Simulation summary

At the LAK on r2SCAN geometries level, a Zn atom (bonded to 4 O; to 5 O without the defect; 3.04 Å from the defect) at an O vacancy holding two H (charge 0; as two H on metals; the missing O was bonded to 1 In, 1 Ga and 2 Zn; nearest metals Ga at 1.9 Å, Zn at 2.1 Å, Zn at 3.1 Å, In at 3.3 Å and In at 3.4 Å) in amorphous InGaZnO4 generated with a cooling rate of 270 K/ps (remark: such values missed their lab check; a learned potential made the glass; includes a lasting rearrangement of the glass) shows a ⁶⁷Zn quadrupole coupling C_Q (eQV_zz/h) of 6.3 MHz.

According to HSE06 on r2SCAN geometries, a Zn atom (bonded to 4 O; 2.54 Å from the defect) at interstitial H (charge -1; as a hydroxyl; nearest metals Zn at 2.2 Å, Ga at 2.3 Å, Zn at 2.5 Å, Zn at 2.6 Å and Zn at 2.7 Å) in a-Ga-Zn-O (cation ratio Ga:Zn = 1:5) (remark: such values missed their lab check; a learned potential made the glass; metals trap two of the electrons, and in HSE06 such forms are almost never as stable as charge +1; includes a lasting rearrangement of the glass) has a ⁶⁷Zn quadrupole coupling C_Q (eQV_zz/h) of -30.9 MHz.

According to r2SCAN with semicore states, a Zn atom (bonded to 5 O at 1.94 to 2.44 Å) in amorphous multicomponent oxide with In, Ga and Zn cations in a mole ratio of 1:2:1 (defect-free, melt-quenched sample 1) (remark: such values missed their lab check; a learned potential made the glass) has a ⁶⁷Zn quadrupole coupling C_Q (eQV_zz/h) of 19.9 MHz.

At the HSE06 on r2SCAN geometries level, a Zn atom (bonded to 4 O; to 5 O without the defect; 2.32 Å from the defect) at an O vacancy holding two H (charge 0; as two H on metals; the missing O was bonded to 1 In, 1 Ga and 2 Zn; nearest metals Zn at 1.7 Å, Ga at 1.9 Å, Zn at 2.3 Å, In at 2.4 Å and Zn at 3.5 Å) in amorphous multicomponent oxide with In, Ga and Zn cations in a mole ratio of 1:3:2 (remark: such values missed their lab check; a learned potential made the glass) shows a ⁶⁷Zn quadrupole coupling C_Q (eQV_zz/h) of 27.6 MHz.

According to LAK on r2SCAN geometries, a Zn atom (bonded to 4 O; 3.32 Å from the defect) at an O vacancy holding two H (charge 0; as two H on metals; the missing O was bonded to 3 In and 1 Ga; nearest metals Ga at 1.9 Å, In at 2.3 Å, In at 2.3 Å, In at 2.4 Å and In at 3.5 Å) in amorphous In-Ga-Zn oxide (In:Ga:Zn = 5:1:3) (remark: such values missed their lab check; a learned potential made the glass) has a ⁶⁷Zn quadrupole coupling C_Q (eQV_zz/h) of 30.5 MHz.

According to HSE06 on r2SCAN geometries, a Zn atom (bonded to 4 O and 1 H; to 4 O without the defect; 1.94 Å from the defect) at interstitial H (charge -1; as H on metal; nearest metals Zn at 1.5 Å, Zn at 1.9 Å, Zn at 2.3 Å, In at 2.7 Å and Zn at 3.3 Å) in amorphous In-Ga-Zn oxide (In:Ga:Zn = 2:1:2) (remark: such values missed their lab check; a learned potential made the glass; usually not the lowest form at this charge; includes a lasting rearrangement of the glass) has a ⁶⁷Zn quadrupole coupling C_Q (eQV_zz/h) of -19.0 MHz.

At the HSE06 on r2SCAN geometries level, a Zn atom (bonded to 5 O at 2.03 to 2.26 Å) in amorphous Ga-Zn oxide (Ga:Zn = 2:1) (defect-free, quenched sample 2) (remark: such values missed their lab check; a learned potential made the glass) shows a ⁶⁷Zn quadrupole coupling C_Q (eQV_zz/h) of 14.2 MHz.

According to r2SCAN with semicore states, a Zn atom (bonded to 4 O at 1.91 to 2.04 Å) (the lower in coupling of 2 such) in amorphous multicomponent oxide with In, Ga and Zn cations in a mole ratio of 1:1:4 (defect-free, melt-quenched sample 3) (remark: such values missed their lab check; a learned potential made the glass) has a ⁶⁷Zn quadrupole coupling C_Q (eQV_zz/h) of 14.3 MHz.

At the r²SCAN level, a Zn atom (bonded to 3 O; 3.23 Å from the defect) at an O vacancy (charge 0; the missing O was bonded to 1 In, 1 Ga and 1 Zn; nearest metals Ga at 1.5 Å, Zn at 1.7 Å, In at 2.4 Å, Zn at 3.2 Å and In at 3.7 Å) in amorphous In-Ga-Zn oxide (In:Ga:Zn = 5:1:6) (remark: such values missed their lab check; a learned potential made the glass) shows a ⁶⁷Zn quadrupole coupling C_Q (eQV_zz/h) of 51.3 MHz and a η_Q of 0.31.

At the LAK on r2SCAN geometries level, a Zn atom (bonded to 4 O; to 5 O without the defect; 2.27 Å from the defect) at an O vacancy holding two H (charge +2; as one H on metal and a hydroxyl; the missing O was bonded to 1 In and 3 Zn; nearest metals In at 2.0 Å, Zn at 2.1 Å, Zn at 2.3 Å, Zn at 2.8 Å and Zn at 3.1 Å) in amorphous multicomponent oxide with In, Ga and Zn cations in a mole ratio of 3:1:1 (remark: such values missed their lab check; a learned potential made the glass) shows a ⁶⁷Zn quadrupole coupling C_Q (eQV_zz/h) of 28.4 MHz.

According to LAK on r2SCAN geometries, a Zn atom (bonded to 4 O; 2.87 Å from the defect) at interstitial H (charge +1; as a hydroxyl; nearest metals Zn at 2.3 Å, Zn at 2.5 Å, In at 2.6 Å, Zn at 2.9 Å and In at 2.9 Å) in amorphous In-Zn oxide (In:Zn = 1:1) (remark: such values missed their lab check; a learned potential made the glass) has a ⁶⁷Zn quadrupole coupling C_Q (eQV_zz/h) of -14.9 MHz.

At the HSE06 on r2SCAN geometries level, a Zn atom (neighbours O at 1.93, 1.95 and 1.97 Å; H at 1.61 Å; nearest metal Zn at 2.60 Å; 1.61 Å from the defect) at interstitial H (charge -1; as H on metal; nearest metals Zn at 1.6 Å, Zn at 1.9 Å, In at 2.7 Å, Zn at 2.9 Å and Zn at 2.9 Å) in a-In-Zn-O (cation ratio In:Zn = 1:3) (remark: such values missed their lab check; a learned potential made the glass; usually not the lowest form at this charge; includes a lasting rearrangement of the glass) shows a ⁶⁷Zn quadrupole coupling C_Q (eQV_zz/h) of 18.1 MHz and a η_Q of 0.54.

According to LAK on r2SCAN geometries, a Zn atom (bonded to 4 O; 2.92 Å from the defect) at an O vacancy (charge +2; the missing O was bonded to 1 In and 2 Zn; nearest metals In at 2.3 Å, Zn at 2.6 Å, Zn at 2.9 Å, Zn at 2.9 Å and Zn at 3.1 Å) in amorphous multicomponent oxide with In, Ga and Zn cations in a mole ratio of 1:3:6 (remark: such values missed their lab check; a learned potential made the glass) has a ⁶⁷Zn quadrupole coupling C_Q (eQV_zz/h) of -21.2 MHz.

According to LAK on r2SCAN geometries, a Zn atom (bonded to 4 O; 3.84 Å from the defect) at interstitial H (charge +1; as a hydroxyl; nearest metals Ga at 2.5 Å, Zn at 2.6 Å, Zn at 2.6 Å, Ga at 2.7 Å and In at 2.7 Å) in amorphous multicomponent oxide with In, Ga and Zn cations in a mole ratio of 1:1:2 (remark: such values missed their lab check; a learned potential made the glass) has a ⁶⁷Zn quadrupole coupling C_Q (eQV_zz/h) of -16.5 MHz.

At the r²SCAN level, a Zn atom (neighbours O at 1.98, 2.00, 2.09 and 2.33 Å; H at 1.67 Å; nearest metal Ga at 2.99 Å; 1.67 Å from the defect) at an O vacancy holding one H (charge -1; as H on metal; the missing O was bonded to 2 In, 1 Ga and 1 Zn; nearest metals Ga at 1.9 Å, Zn at 1.9 Å, In at 2.1 Å, In at 2.3 Å and In at 3.7 Å) in amorphous multicomponent oxide with In, Ga and Zn cations in a mole ratio of 3:1:2 (remark: such values missed their lab check; a learned potential made the glass; metals trap two of the electrons, and in HSE06 such forms are almost never as stable as charge +1) shows a ⁶⁷Zn quadrupole coupling C_Q (eQV_zz/h) of 20.1 MHz and a η_Q of 0.61.

According to r²SCAN, a Zn atom (bonded to 4 O at 1.94 to 2.00 Å) in amorphous multicomponent oxide with In, Ga and Zn cations in a mole ratio of 2:1:1 (defect-free, melt-quenched sample 1) (remark: such values missed their lab check; a learned potential made the glass) has a ⁶⁷Zn quadrupole coupling C_Q (eQV_zz/h) of 17.2 MHz and a η_Q of 0.70.

According to HSE06 on r2SCAN geometries, a Zn atom (bonded to 4 O at 1.97 to 2.02 Å) in amorphous multicomponent oxide with In, Ga and Zn cations in a mole ratio of 4:1:1 (defect-free, melt-quenched sample 1) (remark: such values missed their lab check; a learned potential made the glass) has a ⁶⁷Zn quadrupole coupling C_Q (eQV_zz/h) of -10.6 MHz.

At the r²SCAN level, a Zn atom (bonded to 4 O; 3.94 Å from the defect) at an O vacancy holding one H (charge -1; as H on metal; the missing O was bonded to 1 In, 2 Ga and 1 Zn; nearest metals Ga at 1.3 Å, In at 1.7 Å, Zn at 2.7 Å, Ga at 3.1 Å and Zn at 3.3 Å) in amorphous In-Ga-Zn oxide (In:Ga:Zn = 2:1:3) (remark: such values missed their lab check; a learned potential made the glass; metals trap two of the electrons, and in HSE06 such forms are almost never as stable as charge +1) shows a ⁶⁷Zn quadrupole coupling C_Q (eQV_zz/h) of 24.8 MHz and a η_Q of 0.53.